BLYP run on Ti6Ni7Al16 (space group Fm-3m), neutral Ni-on-Ti antisite, 29-atom cell, from the pure elements (remark: doubtful: it includes the strain energy of another functional's geometry) finished: energy of formation = 0.26 eV